{"compound": "CuGaI4", "space_group": "I-4, no. 82", "system": "V_{Ga}^{0}, 30-atom cell, from the pure elements", "method": "DFT-PBEsol", "E_f [eV]": 3.18}
{"compound": "Li5Cl4Br", "space_group": "I4/mmm", "system": "neutral Br-on-Cl antisite (site 1 of 2), 50-atom cell, from the pure elements", "method": "DFT (LDA)", "remark": "doubtful: it includes the strain energy of another functional's geometry", "E_f [eV]": 0.41}
{"compound": "ordered Sn0.5Ge0.5O2", "space_group": "Cmmm, no. 65", "system": "Sn_{Ge}^{0}, 24-atom cell, from the pure elements", "method": "PBE+D3(BJ)", "remark": "doubtful: it includes the strain energy of another functional's geometry", "E_f [eV]": 0.20}
{"compound": "CaScPt4", "space_group": "F-43m, no. 216", "system": "Pt_{Sc}^{0}, 24-atom cell, from the pure elements", "method": "PET-MAD-S 1.6 (machine-learned potential)", "E_f [eV]": 2.64}
{"compound": "HfZrO4", "space_group": "I41/a", "system": "neutral Hf vacancy, 24-atom cell, from the pure elements", "method": "DFT-PBEsol", "E_f [eV]": 17.10}
{"compound": "PbGe", "space_group": "F-43m", "system": "neutral Ge vacancy, 32-atom cell, Ge-rich", "method": "PET-MAD-S 1.6 (machine-learned potential)", "E_f [eV]": 0.55}
{"compound": "HfNbCN", "space_group": "R3m, no. 160", "system": "V_{N}^{0}, 28-atom cell, from the pure elements", "method": "DFT (LDA)", "E_f [eV]": 2.97}
{"compound": "rubidium hexafluorobismuthate", "space_group": "R-3, no. 148", "system": "V_{F}^{0}, under +2% of biaxial strain in the (0001) plane, 24-atom cell, from the pure elements", "method": "DFT-PBE", "E_f [eV]": 2.08}
{"compound": "MoSi3C4", "space_group": "P3m1, no. 156", "system": "V_{Si}^{0} (site 1 of 3), 32-atom cell, from the pure elements", "method": "DFT-PBEsol", "E_f [eV]": 5.28}
{"compound": "Ca3SiO", "space_group": "Imma", "system": "neutral Ca vacancy (11-fold site), 30-atom cell, from the pure elements", "method": "DFT-PBEsol", "E_f [eV]": 2.23}
{"compound": "M'-YTaO4", "space_group": "P2/c", "system": "neutral O interstitial, 24-atom cell, from the pure elements", "method": "SevenNet-l3i5 (machine-learned potential)", "E_f [eV]": 1.89}
{"compound": "HfZr3C3N", "space_group": "R3m", "system": "neutral Hf-on-Zr antisite (site 1 of 3), 32-atom cell, from the pure elements", "method": "DFT (r2SCAN)", "E_f [eV]": -0.19}
{"compound": "Nb6CN2", "space_group": "P-3m1, no. 164", "system": "V_{C}^{0}, 36-atom cell, from the pure elements", "method": "MACE-MPA-0 (machine-learned potential)", "E_f [eV]": 2.26}
{"compound": "AlIn3P4", "space_group": "P-43m", "system": "neutral In-on-P antisite, 32-atom cell, from the pure elements", "method": "PBE+D3(BJ)", "remark": "doubtful: it includes the strain energy of another functional's geometry", "E_f [eV]": 2.99}
{"compound": "defect chalcopyrite zinc thiogallate", "system": "S_{i}^{0}, 35-atom cell, from the pure elements", "method": "DFT (r2SCAN)", "E_f [eV]": 2.11}
{"compound": "Zr6CN3", "space_group": "R3, no. 146", "system": "V_{N}^{0} (site 2 of 3), 30-atom cell, from the pure elements", "method": "PET-OMat-S (machine-learned potential)", "E_f [eV]": 3.75}
{"compound": "HP3-silicon disulfide", "system": "V_{S}^{0}, 24-atom cell, Si-rich", "method": "DFT-PBE", "E_f [eV]": 1.24}
{"compound": "KH3F4", "space_group": "R-3c, no. 167", "system": "V_{K}^{0}, 32-atom cell, from the pure elements", "method": "SevenNet-l3i5 (machine-learned potential)", "E_f [eV]": 6.14}
{"compound": "InGaPAs", "space_group": "Cm, no. 8", "system": "P_{As}^{0} (next to 1 Ga and 3 In), 36-atom cell, from the pure elements", "method": "PET-OMAD-S (machine-learned potential)", "E_f [eV]": -0.06}
{"compound": "Hf3WAl2C2", "space_group": "P3m1", "system": "neutral W interstitial, 32-atom cell, from the pure elements", "method": "DFT-PBEsol", "E_f [eV]": 2.20}
{"compound": "ScAl2GaO6", "space_group": "R3, no. 146", "system": "Sc_{Ga}^{0}, 40-atom cell, from the pure elements", "method": "rev-vdW-DF2", "remark": "doubtful: it includes the strain energy of another functional's geometry", "E_f [eV]": -4.20}
{"compound": "rock-salt zirconium carbide", "system": "V_{Zr}^{0}, 32-atom cell, Zr-rich", "method": "DFT-PBE", "E_f [eV]": 8.98}
{"compound": "ordered Sn0.25Ge0.125Si0.625", "space_group": "Cmm2, no. 35", "system": "V_{Sn}^{0}, 32-atom cell, from the pure elements", "method": "DFT (r2SCAN)", "E_f [eV]": 2.55}
{"compound": "PtSeTe", "space_group": "P3m1, no. 156", "system": "Pt_{i}^{0}, 27-atom cell, from the pure elements", "method": "DFT-PBEsol", "remark": "doubtful", "E_f [eV]": 1.64}
{"compound": "Ga2Al2N3P", "space_group": "Pmm2, no. 25", "system": "V_{Al}^{0} (next to 2 N), 32-atom cell, from the pure elements", "method": "DFT-PBE", "remark": "doubtful: it includes the strain energy of another functional's geometry", "E_f [eV]": 2.50}
{"compound": "L21 FeCo2Si", "system": "V_{Si}^{0}, 32-atom cell, from the pure elements", "method": "DFT-PBEsol", "E_f [eV]": 2.60}
{"compound": "ordered GeS0.5Te0.5", "space_group": "Cm, no. 8", "system": "V_{Ge}^{0} (site 2 of 2), under -2% of biaxial strain in the (100) plane ({0001} on the underlying hexagonal axes), 36-atom cell, from the pure elements", "method": "DFT (r2SCAN)", "remark": "doubtful: it includes the strain energy of another functional's geometry", "E_f [eV]": 0.12}
{"compound": "ZnSiAsSb", "space_group": "R3m, no. 160", "system": "Zn_{i}^{0}, 28-atom cell, from the pure elements", "method": "DFT-PBEsol", "E_f [eV]": 1.30}
{"compound": "Sn3PtSe8", "space_group": "P-3m1, no. 164", "system": "V_{Se}^{0} (site 4 of 4), 36-atom cell, from the pure elements", "method": "r2SCAN+rVV10", "E_f [eV]": 1.51}
{"compound": "CaF2-type nickel disilicide", "system": "Si_{i}^{0}, 24-atom cell, Ni-rich", "method": "MACE-MPA-0 (machine-learned potential)", "E_f [eV]": 4.44}
{"compound": "In2GaPAs2", "space_group": "Cm, no. 8", "system": "V_{As}^{0} (next to 1 Ga and 3 In), 36-atom cell, from the pure elements", "method": "DFT-PBEsol", "remark": "doubtful", "E_f [eV]": 2.19}
{"compound": "LiIn", "space_group": "Pm-3m, no. 221", "system": "N_{i}^{0}, 32-atom cell, Li-rich", "method": "PET-MAD-S 1.6 (machine-learned potential)", "E_f [eV]": 0.58}